Simulation summary

rev-vdW-DF2 run on elementary step *SiH3F → *SiH3 + *F on the Ni/Si-terminated (010) facet of NiSi in the cell setting with b < a < c finished: F-Si separation at the saddle point for the dissociating bond = 1.98 Å, magnitude of the imaginary frequency at the transition state in the rigid-slab approximation = 130 cm-1, net charge on the adsorbate at the saddle point (Bader partitioning) = -0.46 e, ZPE correction to E_a,fwd = -0.07 eV
rev-vdW-DF2 run on *SiHF2 → *SiHF + *F on the Co/Si-terminated CoSi2(110) facet finished: F-Si separation at the saddle point for the dissociating bond = 2.62 Å, magnitude of the imaginary frequency at the transition state in the rigid-slab approximation = 43 cm-1, net charge on the adsorbate at the saddle point (Bader partitioning) = -0.51 e, ZPE correction to E_a,fwd = -0.03 eV